DFT-PBEsol run on (100)-oriented VHfGe surface (P4/nmm, No. 129), 11.0 Å film finished: electron work function = 4.18 eV
SG4 run on Nb2IrCo3 (P63/mmc), (10-10) surface, 8.2 Å film finished: electron work function = 4.14 eV
optPBE-vdW run on Mo2WO8, point defect V_Mo^{0} in a sheet, 33-atom cell (remark: doubtful: a missing or small moment may come from starting with too little spin, or none) finished: electron work function = 6.29 eV
r2SCAN+SOC run on (001)-oriented Bi2GaIn8 surface (Immm, No. 71), 8.1 Å film finished: electron work function = 4.14 eV
r2SCAN+SOC run on (100)-oriented TiNb3Hf2C6 surface (C2/m, No. 12), 9.5 Å film finished: electron work function = 3.56 eV
DFT (LDA) run on Zr2N (P-3m1), (10-10) surface, 5.6 Å film finished: electron work function = 2.61 eV
DFT (LDA) run on YNiGe3 (Cmmm), (100) surface, 8.1 Å film finished: electron work function = 4.35 eV
DFT-PBEsol run on (10-10)-oriented Bi2Sn3PdSr3 surface (P-62m, No. 189), 7.1 Å film (remark: doubtful) finished: electron work function = 2.79 eV
r2SCAN+SOC run on (001)-oriented Sn2RhCa surface (Cmcm, No. 63), 3.7 Å film finished: electron work function = 4.33 eV
DFT-PBEsol run on Nb3VTe8, Sb substituting for Te (next to 2 Nb and 1 V) in a sheet, 12.5% Sb (remark: not the ground state; doubtful) finished: electron work function = 4.53 eV
TASK run on (010)-oriented CuSbSe surface (Pnma, No. 62), 10.2 Å film finished: electron work function = 4.82 eV
rev-vdW-DF2 run on (100)-oriented CoZrSi surface (Pnma, No. 62), 16.0 Å film finished: electron work function = 4.89 eV
r2SCAN+SOC run on (100)-oriented Ru2YbGe2 surface (I4/mmm, No. 139), 10.5 Å film (remark: doubtful) finished: electron work function = 4.35 eV
DFT-PBEsol run on (001)-oriented B20 NiSi surface, 6.7 Å film finished: electron work function = 4.69 eV; vs experiment: NiSi (Pnma): work function 4.82 eV
r2SCAN+rVV10 run on GeBiGaTe4 (R3m, No. 160), two-dimensional structure, 2 layers (remark: doubtful) finished: electron work function = 4.75 eV
DFT-PBEsol run on LaGe (Cmcm), (100) surface, 9.1 Å film finished: electron work function = 3.32 eV
DFT-PBEsol run on Zr2MnRh (P4/mmm), (110) surface, 9.0 Å film finished: electron work function = 4.07 eV
hybrid DFT (HSE06) run on (101)-oriented CoGe2 surface (I4/mcm, No. 140), 9.4 Å film finished: electron work function = 4.65 eV
DFT (LDA) run on Sn3TaS6Se2 (Pm, No. 6), two-dimensional structure, 2 layers (remark: doubtful) finished: electron work function = 5.58 eV
r2SCAN+SOC run on (100)-oriented MoW6 surface (Fmmm, No. 69), 7.9 Å film finished: electron work function = 4.31 eV
DFT-PBEsol run on (010)-oriented La6NO5 surface (C2/m, No. 12), 16.3 Å film finished: electron work function = 2.59 eV
DFT-PBEsol run on Pt7Rh3, thin film exposing the (100) face, about 14 Å thick ({110} on the underlying cubic axes), with Au for the outermost Pt finished: electron work function = 4.96 eV
DFT (LDA) run on (100)-oriented Mg3Ge2 surface (P43212, No. 96), 8.0 Å film finished: electron work function = 3.93 eV
DFT (r2SCAN) run on (11-20)-oriented AuLaSi surface (P-6m2, No. 187), 6.5 Å film finished: electron work function = 3.71 eV